At the HSE06 level, the silver(I) dicyanamide(101̄0) surface (P3₁21) (N-terminated, with C, a half layer of C₂N₂, N, Ag and N beneath, from the bulk band edges) shows an EA of 2.98 eV.